Computed values

BiAsO4 (I41/a, No. 88) by PBEsol → directionally averaged hole effective mass (harmonic mean) 1.021 m₀
SnGeN2 (Ima2, No. 46) by PBE+D3 → directionally averaged hole effective mass (harmonic mean) 0.622 m₀
CdZnTe2 (P3m1, No. 156), uniaxial [11-20] strain of -3%, laterally clamped by rev-vdW-DF2 → directionally averaged hole effective mass (harmonic mean) 0.150 m₀, E_strained − E_unstrained 5.638 meV per atom, stress along the uniaxial loading direction (positive for tension) -1.914 GPa
Sr4As2O (I4/mmm, No. 139) by WC → directionally averaged hole effective mass (harmonic mean) 0.348 m₀
In3Al3P4As2 (Cm), +0.8% biaxial strain in the (010) plane by PBEsol → directionally averaged hole effective mass (harmonic mean) 0.238 m₀, E_strained − E_unstrained 1.278 meV per atom, mean in-plane stress (negative in compression) 1.100 GPa
HfGe2TiO8 (C2/m), -2% biaxial strain in the (010) plane by GLLB-SC → directionally averaged hole effective mass (harmonic mean) 1.961 m₀
Zn2SiGeN4 (Pc, No. 7), +2% biaxial (001) strain at constant perpendicular cell length by PBEsol → directionally averaged hole effective mass (harmonic mean) 1.090 m₀, mean in-plane stress (negative in compression) 8.637 GPa
ScGaAlN3 (P3m1, No. 156), +1.8% [1-100]/[11-20] shear strain by LDA → directionally averaged hole effective mass (harmonic mean) 0.619 m₀
cubic perovskite CsMgF3, lattice fixed to that of RbMgF3 by LDA → directionally averaged hole effective mass (harmonic mean) 1.120 m₀
Y2O2Te (I4/mmm, No. 139) by PBEsol → directionally averaged hole effective mass (harmonic mean) 0.405 m₀
Al2SeS (P-6m2, No. 187), +4.5% biaxial (0001) strain at constant perpendicular cell length by LDA → directionally averaged hole effective mass (harmonic mean) 0.513 m₀
Sr2BN2Br (R-3m, No. 166) by PBE (remark: doubtful) → directionally averaged hole effective mass (harmonic mean) 3.394 m₀
GeSiO4 (P21, No. 4), at a pressure of 12 GPa by r²SCAN → directionally averaged hole effective mass (harmonic mean) 1.605 m₀
InGaAl4Sb6 (P3m1, No. 156) by PBE+D3(BJ) → directionally averaged hole effective mass (harmonic mean) 0.150 m₀
monoclinic LiYO2, (001) plane strained biaxially by -1.2% by vdW-DF-cx (remark: doubtful) → directionally averaged hole effective mass (harmonic mean) 1.424 m₀
Sc2In3Ga3O12 (R3, No. 146), lattice fixed to that of Sc2Al3In3O12 by PBEsol (remark: doubtful) → directionally averaged hole effective mass (harmonic mean) 3.266 m₀
RbCuTiN2 (P-4m2), +1.5% uniaxial strain along [100] by PBE → directionally averaged hole effective mass (harmonic mean) 1.310 m₀
Ge2N2O (Imm2, No. 44) by GLLB-SC → directionally averaged hole effective mass (harmonic mean) 1.725 m₀
HfZr2SiO8 (Pmm2, No. 25), lattice fixed to that of HfZr2TiO8 by PBE (remark: doubtful) → directionally averaged hole effective mass (harmonic mean) 2.550 m₀
HgBe2S2Se (Imm2) by PW91 → directionally averaged hole effective mass (harmonic mean) 0.731 m₀
LaYTa2O8 (P2) by PBE → directionally averaged hole effective mass (harmonic mean) 2.303 m₀
KBaI2Br (P4/mmm, No. 123) by AM05 (remark: doubtful) → directionally averaged hole effective mass (harmonic mean) 1.623 m₀
WO2Cl2 (Pmc21, No. 26), uniaxial [100] strain of -3%, laterally clamped by rev-vdW-DF2 (remark: doubtful) → directionally averaged hole effective mass (harmonic mean) 1.577 m₀
Na2TaNbO6 (R3) by PBEsol (remark: doubtful) → directionally averaged hole effective mass (harmonic mean) 4.653 m₀
Ba2ZrPbO6 (Fm-3m, No. 225) by PBE (remark: doubtful) → directionally averaged hole effective mass (harmonic mean) 1.238 m₀
Cd2SSe (P3m1) by LDA → directionally averaged hole effective mass (harmonic mean) 0.186 m₀
Mg6CdZnO8 (C2/m, No. 12), uniaxial [100] strain of +2.25%, laterally clamped by vdW-DF → directionally averaged hole effective mass (harmonic mean) 1.107 m₀, E_strained − E_unstrained 4.769 meV per atom, stress along the uniaxial loading direction (positive for tension) 6.208 GPa
CdSn2ZnO4 (P4mm, No. 99), lattice fixed to that of MgSn2ZnO4 by PBE+D3(BJ) → directionally averaged hole effective mass (harmonic mean) 0.545 m₀
Y3Al2BN6 (P3m1, No. 156), lattice fixed to that of In3Al2BN6 by r²SCAN → directionally averaged hole effective mass (harmonic mean) 1.317 m₀
6H-SiC (P63mc) by PBEsol+D3(BJ) → directionally averaged hole effective mass (harmonic mean) 0.612 m₀ [expt.: hole mass = 1 m_e (6H, p-type, Hall measurements)]
wurtzite AlN (P63mc, No. 186), -0.5% axial strain in the [0001] direction by r²SCAN → directionally averaged hole effective mass (harmonic mean) 0.681 m₀
GaAlAs2 (P3m1, No. 156) by PBEsol → directionally averaged hole effective mass (harmonic mean) 0.164 m₀